At the ωB97M-V/SMD//B3LYP-D4 level, the intermediate in the aqueous cleavage of the Si-C bond of Si(OH)3-CH2SiH3 (a cluster model of SiC or SiCO) by F⁻ (1 further explicit water, etchant at 1 mol/L, associative path; at this point: adduct) shows a Si-C Wiberg bond order (bond to the leaving group) of 0.71, an intrinsic atomic orbital charge on the central Si of 1.82 e, an intrinsic atomic orbital charge on the leaving C of -1.12 e and a Si-F Wiberg bond order (new bond) of 0.43.
At the LAK on r2SCAN geometries level, an O atom (bonded to 2 In, 1 Ga and 1 Zn; 3.07 Å from the defect) at an O vacancy holding two H (charge 0; as two H on metals; the missing O was bonded to 1 In, 1 Ga and 2 Zn; nearest metals Ga at 1.9 Å, Zn at 2.1 Å, Zn at 2.1 Å, In at 2.4 Å and Zn at 3.3 Å) in amorphous In-Ga-Zn-O (In:Ga:Zn = 2:1:3) (remark: such values missed their lab check; a learned potential made the glass) shows a quadrupole coupling C_Q of ¹⁷O of -1.30 MHz.
According to r2SCAN with HSE06 band edges, Ni on C's site in 4H-SiC (P63mc) (on the 2a site with 4 Si neighbours at a mean 1.89 Å) (remark: such peaks were too low in GaN; this method missed its lab check on levels) has an emission peak if radiative (electron capture at charge +2) of 0.94 eV.
At the RPBE + a wind-force scattering model level, the Ga solute–vacancy exchange jump into a neighboring Al site of Al (Fm-3m) (2.83 Å jump with fractional vector 0, 0.5, 0.5) (remark: the same calculation in r2SCAN missed its lab check) shows an electron-wind coefficient K, the wind's effective charge times the resistivity (negative if pushed along the electron flow) (current along the jump) of -149 μΩ cm.
At the r2SCAN ΔSCF on HSE06 geometries level, the mean line of the regular O atoms inside the amorphous SiO2 in a stack of layer of SiO$_2$ on top of Si$_3$N$_4$ (remark: one small model of the interface) shows a core-level O 1s binding energy (from the valence band maximum of amorphous Si3N4, calibrated to one measured line) of 531.64 eV.
According to HISS, Os on Hf's site in monoclinic HfO2 (P21/c) (net spin 1 μB at charge +3 and 2 μB at charge +2) (remark: the host also self-traps holes; such barriers missed their lab check, and real ones can be far lower) has a classical capture barrier from the configuration-coordinate curves (hole capture at charge +2) of 0.03 eV and a Marcus capture barrier (hole capture at charge +2) of 0.03 eV.
According to PBEsol on HSE06 geometries, Ru$_{i}$ in Si (charge 0, spin 1, about Td symmetry, nucleus: Ru with 10 Si at 2.43 to 2.74 Å, part of the defect and with the most spin) (remark: transition-metal guests' couplings missed their lab check; the orbital term is left out, and may be large) has an isotropic ¹⁰¹Ru hyperfine coupling a of 22.1 MHz and an axial ¹⁰¹Ru hyperfine coupling b (A∥ = a + 2b) of 0.00 MHz.
At the DFT (r2SCAN) level, Si$_{i}$ in CuAu-I Ga$_{0.5}$Al$_{0.5}$As (an ordered alloy) (remark: the guest may have taken a host atom's site) shows a distance from the Si atom to its nearest neighbour, As (charge +4) of 2.37 Å.
At the ωB97M-V//ωB97X-D3(BJ) level, the gas-phase ion-pair formation e⁻ + SnH3(SMe) → SnH2(SMe)⁺ + H⁻ + e⁻ (remark: not checked against measurements) shows a thermochemical threshold energy at 0 K of 9.33 eV.
At the hybrid DFT (HSE06) level, O vacancy with added N near the amorphous Al$_2$O$_3$/amorphous In$_3$GaZn$_2$O$_8$ interface (2.6 Å into the amorphous In3GaZn2O8 from interface 1) (remark: one site in one model; a metastable level; this method missed its lab check) shows a transition level above valence band of amorphous In3GaZn2O8 (+1/0) of 1.06 eV.
At the r2SCAN with semicore states level, a Zn atom (bonded to 4 O at 1.98 to 2.13 Å) in amorphous In-Zn-O with In:Zn = 1:5 (defect-free, quenched sample 1) (remark: such values missed their lab check; a learned potential made the glass) shows a quadrupole coupling C_Q of ⁶⁷Zn of 22.2 MHz.
According to r2SCAN+rVV10, RP-phase Sr$_2$TiO$_4$ ((001) film at +3% biaxial strain, space group Fmm2, the ideal Ruddlesden-Popper cell's axes a ≤ b) (remark: not checked against measurements; functionals give different space groups) has a mean polar displacement of Ti along a of 0.081 Å, a mean polar displacement of Ti along b of 0.081 Å and a mean polar displacement of Ti along c of 0.000 Å.
At the harmonic transition-state theory on r2SCAN+rVV10//rev-vdW-DF2 level, the reaction SiBr3N(CH3)2* → SiBr2N(CH3)2* + Br* on Si-terminated C54-TiSi2(111) (remark: the same calculation in rev-vdW-DF2 missed its lab check on barriers) shows a log10 of the forward rate constant in s⁻¹ (200 °C) of 6.1, a log10 of the forward rate constant in s⁻¹ (300 °C) of 7.3, a log10 of the forward rate constant in s⁻¹ (400 °C) of 8.1, a log10 of the backward rate constant in s⁻¹ (300 °C, per site at unit coverages) of -1.5 and a log10 of the reaction probability per collision from the gas (300 °C) of -5.0.
According to ωB97M-V//ωB97X-D3(BJ), the gas-phase dissociation BCl2(OSiH3)⁺ → BCl2 + SiH3O⁺ (rearranged) (remark: not checked against measurements) has a dissociation energy at 0 K of 1.91 eV.
At the harmonic transition-state theory on optB88-vdW//rev-vdW-DF2 level, O atom transfer from adsorbed HCHO to the Si-terminated CoSi$_2$(111) surface, leaving CH$_2$* (remark: the same calculation in rev-vdW-DF2 missed its lab check on barriers) shows a log10 of the forward rate constant in s⁻¹ (200 °C) of 7.8, a log10 of the forward rate constant in s⁻¹ (300 °C) of 8.8, a log10 of the forward rate constant in s⁻¹ (400 °C) of 9.5, a log10 of the backward rate constant in s⁻¹ (300 °C, per site at unit coverages) of 3.9 and a log10 of the reaction probability per collision from the gas (300 °C) of 0.0.
According to LAK on r2SCAN geometries, an O atom (bonded to 2 In and 1 Zn at 1.86 to 2.12 Å) in amorphous InGaZnO4 of low density (5.53 g/cm³) (defect-free, quenched sample 3) (remark: such values missed their lab check; a learned potential made the glass) has a quadrupole coupling C_Q of ¹⁷O of 3.88 MHz.